Formula, Space group, System, Method, Result
tetragonal AlGa2PAs2, "I-4m2, tetragonal", biaxially strained by -2.4% in the (100) plane, DFT (PBEsol), frequency of the lowest Γ-point optical mode (negative values denote imaginary frequencies) 75.56 cm⁻¹
hexagonal CuBa2Se3, "P-6, hexagonal", under 4.5 GPa pressure, r2SCAN meta-GGA, unit-cell edge length a 7.357 Å; c 4.406 Å; density 4.624 g/cm^3; ⟨d_NN⟩ 2.522 Å; shortest Ba–X distance (X in the first shell) 3.001 Å; longest Ba bond length in the first coordination shell 3.118 Å